Calculated properties

| formula | case | method | remark | result |
|---|---|---|---|---|
| clean Ir(111) | ordered monolayer of the alkyne C20H38 (R-C≡CH → RCC* + ½ H2, R = octadecyl), Γ = 4.49 molecules nm⁻², 2/cell | rev-vdW-DF2 | this kind of calculation missed its lab check | monolayer thickness (from the uncoated surface's top atom to the molecules', not counting H) 20.1 Å |
| low-density a-SiO2 with one extra Ni atom | q = 0, mean over supercells | DD-PBE0 on r²SCAN geometries | not checked against measurements; the glass is a bond-switching model; an electronic state is unsure | barrier to migrate 10 Å from its lowest site 1.25 eV |
| parallel bilayer of CdI2-type ZnBr2 on PtSe2 sliding from AbC AbC to AbC BcA stacking | site order bottom to top, uppercase = anion, coherently strained layers | r²SCAN+rVV10 | not checked against measurements | sliding barrier (out of AbC BcA stacking) 15.85 meV per unit cell; sliding barrier per area (out of AbC BcA stacking) 1.337 meV/Å²; sliding barrier (out of AbC AbC stacking) 11.37 meV per unit cell |
| Mn-doped InGaZnO4 (R3m, 11.1% of In sites substituted, 1.4×10²¹ cm⁻³) | Ga and Zn on separate crystal planes, periodically arranged neutral dopants, cell fixed to the undoped r2SCAN one, spin-orbit interaction omitted | DFT (r2SCAN) | not checked against measurements | band velocity relative to the undoped band's (corrected for the array's band folding, conduction band, at the level that one electron per dopant would reach) 0.96; spectral weight kept by the unfolded band (conduction band, at the level that one electron per dopant would reach) 94 %; share of the band on Mn (conduction band, at the level that one electron per dopant would reach) 3.1 %; share of the band on the replaced atom before doping (conduction band, at the level that one electron per dopant would reach) 3.0 % |
| gaseous SnMeF | name: fluoro(methyl)tin | binary-encounter-Bethe (BEB) theory on G0W0 levels//ωB97X-D3(BJ) | not checked against measurements | total electron-impact ionization cross section at 10 eV 0.197 Å²; total electron-impact ionization cross section at 12 eV 0.603 Å²; total electron-impact ionization cross section at 15 eV 1.47 Å²; total electron-impact ionization cross section at 20 eV 3.43 Å²; total electron-impact ionization cross section at 30 eV 6.04 Å²; total electron-impact ionization cross section at 50 eV 8.03 Å² |
| gas-phase dissociative electron attachment e⁻ + SbCl2(OiPr) → SbCl(OiPr)⁻ + Cl | - | PBE0-D3(BJ)//ωB97X-D3(BJ) | not checked against measurements | thermochemical threshold energy at 0 K 2.08 eV |
| a-Al2O3 (7.2 OH/nm²) | O atom (in a molecule with no bond to the surface; bonded to C; one of 3 alike) of intact adsorbed tricarbonyl(2,3-dimethylbutadiene)ruthenium, 0.90 nm⁻² coverage | PBEsol ΔSCF on r²SCAN+rVV10 geometries | not checked against measurements; one small patch, and a learned potential made the glass; the surface is metastable, as it has a lower form | core-level O 1s binding-energy shift (relative to O bonded to C in gaseous Ru(dmbd)(CO)3) -0.22 eV |
| aluminium nitride | N vacancy complexed with a Ca dopant on an Al site, charge -1, spin 1/2, about C1 symmetry, nucleus: Ca with 4 N at 2.20 to 2.95 Å, part of the defect, 2.94 Å from the atom with the most spin | hybrid DFT (HSE06) | the isotropic part lacks core polarization | principal ⁴³Ca hyperfine value (smallest in size) -0.09 MHz; principal ⁴³Ca hyperfine value (middle in size) 1.65 MHz; principal ⁴³Ca hyperfine value (largest in size) -8.63 MHz |
| Ti–N hydrolysis step in wet etching of surface-oxidized titanium nitride by pure water (TiF3-NHTi(OH)3 cluster) | hydrolyzed in pure water, 3 more waters included explicitly | LC-ωPBE-D3(BJ)/SMD//B3LYP-D4 | this method missed its lab check; the change with temperature is unreliable; the metal has fewer neighbors than in many solids, so may react far more easily than its film; the metal may hold too few waters; ωB97M-V's barriers on metals are below measured ones; forms with a further bridge, which can be much lower, were left out | log10 of the Eyring rate per bond in s⁻¹ (80 °C, in pure water) 8.1; log10 of the Eyring rate per bond in s⁻¹ (160 °C, in pure water) 9.1 |
| a-In–Ga–Zn–O with cation ratio In:Ga:Zn = 2:1:3 | O atom (bonded to 3 In and 1 Zn; 2.84 Å from the defect) at an O vacancy holding one H (charge -1; as H on metal; the missing O was bonded to 2 In and 2 Zn; nearest metals In at 2.2 Å, In at 2.3 Å, Zn at 2.4 Å, Ga at 2.9 Å and Zn at 3.0 Å) | LAK on r²SCAN geometries | such values missed their lab check; a learned potential made the glass; it may ionize in a larger cell; metals trap two of the electrons, and in HSE06 such forms are almost never as stable as charge +1 | quadrupole coupling C_Q of ¹⁷O -2.02 MHz |
| reaction Rh(MeCp)(chd)* → Rh(chd)* + (MeCp)* on Rh(111) precovered with 1.3 (MeCp) per nm² | 1.57 nm² cell, chd: 1,3-cyclohexadiene | optB88-vdW//rev-vdW-DF2 | the same calculation in rev-vdW-DF2 missed its lab check on clean surfaces' barriers; any barrier to entering the layer is left out; the saddle is mainly another motion than the bond's breaking | energy of the transition state relative to the gas-phase reactant -0.48 eV |
| dissociation of adsorbed PO into adsorbed O and P on Pt(111) | - | RPBE//rev-vdW-DF2 | not checked against measurements | reaction energy (each species adsorbed separately) 1.38 eV |